First-principles data

formula, case, functional, remark, closest bonding distance of adsorbate P to surface Hf [Å], largest P-H bond length change upon adsorption [Å]
"PH3 adsorbed on fluorinated monoclinic HfO2(-111), with 18.3 F per nm²", "coverage 0.76 per nm², intact", r2SCAN+rVV10, "the surface is metastable, as it has a lower form; a bond of the surface opens", 2.94, -0.013